DFT results

harmonic transition-state theory on rev-vdW-DF2 gives the formation of surface-bound ethylcyclopentadienyl and SiCl2 from adsorbed cyclo[C(CH2CH3)(SiCl2)CHCHCHCH] on the mixed Co–Si termination of CoSi2(110) (remark: this method missed its lab check on barriers) a log10 kf(200 °C) in s⁻¹ of 6.2, a log10 kf(300 °C) in s⁻¹ of 7.6, a log10 kf(400 °C) in s⁻¹ of 8.5 and a base-10 logarithm of the per-site reverse rate constant in s⁻¹ at 300 °C and unit coverages of 6.2.